{"compound": "(001)-oriented KBH4 surface", "space_group": "P4_2/nmc, No. 137", "system": "16.3 Å film", "method": "TASK", "IP [eV]": 7.10}
{"compound": "V5Se4", "space_group": "I4/m, No. 87", "system": "Pt(V) center (12-fold site), 1 in 15", "method": "HISS", "remark": "doubtful: a missing or small moment may come from starting with too little spin, or none", "mean density of states in a window of roughly ±0.4 eV centred on EF [states/eV per atom]": 0.334}
{"compound": "GaAl4Sb5", "space_group": "I-4m2", "system": "(100) surface, 4.4 Å film", "method": "hybrid DFT (HSE06)", "surface energy per unit area [J m⁻²]": 0.50}
{"compound": "Ga2AlAsSb2", "space_group": "P2", "system": "Sn substituting for Sb (site 3 of 3), 1 in 8", "method": "MACE-MPA-0 (machine-learned potential)", "substitution energy E_sub [eV]": 0.55}
{"compound": "AcLaBa2O4I2", "space_group": "Amm2, No. 38", "method": "optPBE-vdW", "average volume per atom [Å³/atom]": 27.1}
{"compound": "Al2Ga4N5P", "space_group": "R3, No. 146", "system": "P(Al)^× center (site 2 of 2), 24-atom cell", "method": "GW (G₀W₀@r2SCAN)", "calculated width of the largest electronic gap close to EF [eV]": 1.421, "calculated E_LUMO − E_HOMO [eV]": 1.421}
{"compound": "(110)-oriented Bi2HgCaBa surface", "space_group": "Cmc2_1, No. 36", "system": "9.4 Å film", "method": "MS-PBEl", "calculated E_gap [eV]": 0.63}
{"compound": "SnGa2La2", "space_group": "P4/mbm, No. 127", "system": "Vac(Ga)^× center, 30-atom cell", "method": "HSE03", "mean density of states in a window of roughly ±0.4 eV centred on EF [states/eV per atom]": 0.521}
{"compound": "Mg2C", "space_group": "Fm-3m", "system": "(111) surface, 18.8 Å film", "method": "HSE12s", "remark": "doubtful: it includes the strain energy of another functional's geometry", "surface energy per unit area [J m⁻²]": 0.98}
{"compound": "Ca2N", "space_group": "R-3m", "system": "neutral N vacancy, 36-atom cell", "method": "SOGGA", "mean density of states in a window of roughly ±0.4 eV centred on EF [states/eV per atom]": 0.364}
{"compound": "PdNiCs2C4N4Br2", "space_group": "I4/mmm, No. 139", "method": "DFT (PBEsol)", "hole conductivity effective mass (directional harmonic mean) [mₑ]": 0.860, "Hill-averaged shear modulus GH [GPa]": 12.75, "aggregate Young's modulus Y (VRH) [GPa]": 34.22, "single-crystal elastic constant C11 [GPa]": 104.6, "single-crystal elastic constant C12 [GPa]": 81.67, "single-crystal elastic constant C13 [GPa]": 6.83}
{"compound": "HfGe2", "space_group": "C2/c", "system": "Ta substituting for Hf, 1 in 10", "method": "DFT (PBEsol)", "mean density of states in a window of roughly ±0.4 eV centred on EF [states/eV per atom]": 0.326}